Simulation summary

r²SCAN on HSE06 geometries gives Au on Si's site next to interstitial Fe in diamond cubic Si (space group Fd-3m) (charge -1, spin 2, about Cs symmetry, nucleus: Si with 3 Si at 2.33 to 2.34 Å, 1 Au at 2.41 Å and 1 Fe at 2.88 Å, 2.88 Å from the atom with the most spin) (remark: the ground state is unsure; the isotropic part lacks core polarization) an A_iso(²⁹Si) of -14.0 MHz and a ²⁹Si anisotropic hyperfine parameter b (with A∥ = a + 2b) of -1.26 MHz. PBEsol on HSE06 geometries gives the P(Si)-Va(C) associate in 3C-SiC (3C polytype, charge 0, spin 1/2, about Cs symmetry, nucleus: Si with 4 C at 1.87 to 1.89 Å, 3.03 Å from the atom with the most spin) (remark: another electronic state than HSE06's; the isotropic part lacks core polarization) an A_iso(²⁹Si) of -5.64 MHz and a ²⁹Si anisotropic hyperfine parameter b (with A∥ = a + 2b) of -1.66 MHz. DD-PBE0 on HSE06 geometries predicts that the Hf(Si)-S(O) associate in α-quartz SiO2 (space group P3_221) (charge +3, spin 1/2, about C1 symmetry, nucleus: Si with 3 O at 1.59 Å and 1 S at 2.34 Å, 2.34 Å from the atom with the most spin) (remark: the isotropic part lacks core polarization) has an A_iso(²⁹Si) of 21.0 MHz and a ²⁹Si anisotropic hyperfine parameter b (with A∥ = a + 2b) of 0.82 MHz. DD-PBE0 on HSE06 geometries gives the Va(O)-H(i) associate in ZrSiO4 (space group I4_1/amd) (charge -2, spin 1/2, about C1 symmetry, nucleus: Si with 4 O at 1.59 to 1.64 Å, 3.23 Å from the atom with the most spin) (remark: the isotropic part lacks core polarization) an A_iso(²⁹Si) of -10.6 MHz and a ²⁹Si anisotropic hyperfine parameter b (with A∥ = a + 2b) of -0.86 MHz. DD-PBE0 on HSE06 geometries predicts that Pt(Si) in zincblende Si0.5Ge0.5 (space group F-43m) (an ordered alloy, charge +1, spin 1/2, about C3v symmetry, nucleus: Si with 4 Ge at 2.40 Å, 7.92 Å from the atom with the most spin, mean of 3 alike) (remark: sensitive to the k-mesh; rough, as it's sensitive to the k-mesh; the isotropic part lacks core polarization) has an A_iso(²⁹Si) of -3.47 MHz and a ²⁹Si anisotropic hyperfine parameter b (with A∥ = a + 2b) of -1.30 MHz. r²SCAN on HSE06 geometries predicts that Zn(Hf) in HfSiO4 (space group I4_1/amd) (charge -1, spin 1/2, about Cs symmetry, nucleus: Si with 4 O at 1.57 to 1.67 Å, 1.67 Å from the atom with the most spin) (remark: this charge is never the stable one; the isotropic part lacks core polarization) has an A_iso(²⁹Si) of 28.6 MHz and a ²⁹Si anisotropic hyperfine parameter b (with A∥ = a + 2b) of -0.45 MHz. HSE gives the Ge(Si)-Ge(Si) associate in β-Si3N4 (charge -1, spin 1/2, about C1 symmetry, nucleus: Si with 4 N at 1.73 to 1.74 Å, 4.51 Å from the atom with the most spin) (remark: this charge is never the stable one; the isotropic part lacks core polarization) an A_iso(²⁹Si) of -20.6 MHz and a ²⁹Si anisotropic hyperfine parameter b (with A∥ = a + 2b) of -1.02 MHz. DD-PBE0 on HSE06 geometries gives Al on Si's site next to B on Si's site in Si2N2O (space group Cmc21) (charge 0, spin 1, about C1 symmetry, nucleus: Si with 1 O at 1.62 Å and 3 N at 1.70 to 1.77 Å, 1.77 Å from the atom with the most spin) (remark: the isotropic part lacks core polarization) an A_iso(²⁹Si) of 15.3 MHz and a ²⁹Si anisotropic hyperfine parameter b (with A∥ = a + 2b) of 0.11 MHz.